According to HSE06 + spin-orbit coupling, holes in the valence band of ZnBeGe<sub>2</sub>As<sub>4</sub> in I-4 has a thermopower at 900 K for a doping level of 1e+18 cm⁻³ of 614 uV/K, a thermopower at 900 K for a doping level of 1e+19 cm⁻³ of 418 uV/K, a thermopower at 900 K for a doping level of 1e+20 cm⁻³ of 234 uV/K and a thermopower at 900 K for a doping level of 1e+21 cm⁻³ of 99 uV/K.
According to HSE06 + spin-orbit coupling, electrons as charge carriers in CdMgTeSe in I2<sub>1</sub>2<sub>1</sub>2<sub>1</sub> has a thermopower at 600 K for a doping level of 1e+18 cm⁻³ of -361 uV/K, a thermopower at 600 K for a doping level of 1e+19 cm⁻³ of -176 uV/K and a thermopower at 600 K for a doping level of 1e+20 cm⁻³ of -56 uV/K.